Simulation summary

1. PbTaNbV2O11 [R3m]: r²SCAN hole effective mass (harmonic mean over directions) 2.048 m0
2. RbFeI3 [P63/mmc], UUDD spin arrangement: DFT-LDA magnetic moment 0.00 μ_B/atom
3. delafossite YCuO2 [R-3m]: GGA-PBEsol lattice parameter a 3.514 Å, unit-cell parameter c 16.89 Å, ρ 5.087 g/cm³, mean nearest-neighbour (NN) spacing 1.917 Å; vs observed: a = 3.533, c = 17.136 Å (delafossite)
4. Nb2MoAl [P42/mmc]: HSE calculated Eg 0.00 eV
5. BFN [Fm-3m]: GGA-PBEsol (remark: not the ground state) magnetic moment 0.49 μ_B/atom
6. KNa2AsO4 [I222], at the lattice parameters of KAg2AsO4: rMS-RPBEl calculated lowest direct bandgap 4.015 eV
7. TaAuGa2 [P4/mmm]: AM05 ΔEf -0.21 eV per atom
8. Ge8SiC7 [P3m1], at a pressure of 1.5 GPa: DFT-LDA volume 12.6 Å³/atom
9. C16H6Cl2N4 [P21/c], at a pressure of 1 GPa: r2SCAN+D3(BJ) (remark: doubtful: the cell may not be fully relaxed) hole effective mass (harmonic mean over directions) 2.478 m0
10. Pb3Hg5S8 [P3m1]: GAM (remark: doubtful: it includes the strain energy of another functional's geometry) ΔEf -0.07 eV per atom
11. Mg3Zn5S8 [R3m]: r²SCAN ρ 3.299 g/cm³, mean nearest-neighbour (NN) spacing 2.351 Å, lattice parameter a 3.876 Å, unit-cell parameter c 76.16 Å, average distance from the Zn site to its 4 nearest neighbors 2.354 Å
12. Co [P4132]: PBEsol+DMFT largest local d moment surviving at long times in the paramagnet 0.816 Bohr magnetons, largest instantaneous d-shell magnetic moment 1.633 Bohr magnetons, quasiparticle mass renormalisation 2.164
13. Al3B2As5 [I-4m2]: B1WC calculated lowest direct bandgap 1.376 eV
14. RbCuMnTe2 [I-4m2], uniaxial [001] strain of +2.4%, laterally clamped: mBJ highest spin moment of any atom 4.163 Bohr magnetons
15. Ca2Pd4AgSb3 [P-4m2]: r²SCAN (remark: doubtful) DOS near EF (about ±0.2 eV) 0.397 states/eV per atom
16. HfPdMn [I4mm]: HISS DOS near EF (about ±0.4 eV) 0.451 states/eV per atom, highest spin moment of any atom 4.339 Bohr magnetons